{"compound": "p(2×1)-O/W(110) (0.5 ML, threefold hollow)", "system": "reacted HCOOH (split into CH2O (on W) and O (on W)), coverage 0.88 per nm²", "method": "r²SCAN on r²SCAN+rVV10 geometries", "remark": "other products may be lower", "work function with the adsorbate present [eV]": 5.21}
{"compound": "bare Ta(110)", "system": "adsorbed product of the step Hf(NMe2)4 → Hf(NMe2)3* + NMe2*, coverage 0.81 per nm²", "method": "r²SCAN on r²SCAN+rVV10 geometries", "remark": "the product may have lower forms", "work function with the adsorbate present [eV]": 3.07}
{"compound": "clean (010) face of orthorhombic NiSi (Pnma, shortest axis b)", "system": "intact adsorbed SiI4, coverage 0.89 per nm²", "method": "r²SCAN on r²SCAN+rVV10 geometries", "remark": "the thin slab distorts; the surface is metastable, as it has a lower form; partly dissociated, with a bond stretched by over 18%; at best metastable, as a reacted form is lower", "work function with the adsorbate present [eV]": 4.58}
{"compound": "adsorbate-free Ag (111) facet", "system": "adsorbed product of the step TiCl4 → TiCl3* + Cl*, coverage 0.87 per nm²", "method": "r²SCAN on r²SCAN+rVV10 geometries", "remark": "the product may have lower forms", "work function with the adsorbate present [eV]": 4.92}
{"compound": "Mo(110), with half a layer of O in threefold hollows (2×1)", "system": "intact adsorbed Ti(NMe2)4, coverage 0.89 per nm²", "method": "r²SCAN on r²SCAN+rVV10 geometries", "remark": "at best metastable, as a reacted form is lower", "work function with the adsorbate present [eV]": 3.55}
{"compound": "adsorbate-free Ir (111) facet", "system": "intact adsorbed TiBr4, coverage 0.98 per nm²", "method": "r²SCAN on r²SCAN+rVV10 geometries", "work function with the adsorbate present [eV]": 5.46}
{"compound": "bare Rh(111)", "system": "adsorbed product of the step Et* → CH2=CH2* + H* (earlier: Et is adsorbed alone), coverage 1.01 per nm²", "method": "r²SCAN on r²SCAN+rVV10 geometries", "remark": "the product may have lower forms", "work function with the adsorbate present [eV]": 4.70}
{"compound": "structurally distorted (100)-oriented cubic TaN with a bare surface", "system": "intact adsorbed SiH3(NiPr2), coverage 0.65 per nm²", "method": "r²SCAN on r²SCAN+rVV10 geometries", "remark": "the thin slab distorts; the surface is metastable, as it has a lower form; at best metastable, as a reacted form is lower", "work function with the adsorbate present [eV]": 2.98}